{"formula": "Mg2Cd4HgSe7", "sg": "R3m", "case": "P substitutional on Se (site 3 of 7), on 1 of 28 sublattice sites", "xc": "r2SCAN", "lattice parameter a [Å]": 4.292, "lattice constant c [Å]": 73.80, "doped-site bond distance d_avg, averaged over the 4 nearest neighbours [Å]": 2.477, "relative change in mean atomic volume [%]": -0.647}
{"formula": "ScGaAl", "sg": "P-6m2", "case": "Zn substitutional on Ga, on 1 of 12 sublattice sites", "xc": "r2SCAN", "lattice parameter a [Å]": 4.350, "lattice constant c [Å]": 3.241, "doped-site bond distance d_avg, averaged over the 3 nearest neighbours [Å]": 2.480, "relative change in mean atomic volume [%]": -0.073}
{"formula": "Pt5In2", "sg": "Cccm", "xc": "r2SCAN", "lattice parameter a [Å]": 6.850, "b-axis lattice constant [Å]": 12.26, "lattice constant c [Å]": 5.693}
{"formula": "BaRh2Zn", "sg": "R-3m", "case": "Ag substituting for Rh, 6.25% Ag", "xc": "r2SCAN", "lattice parameter a [Å]": 4.460, "lattice constant c [Å]": 16.50, "doped-site bond distance d_avg, averaged over the 7 nearest neighbours [Å]": 2.733, "relative change in mean atomic volume [%]": 0.717}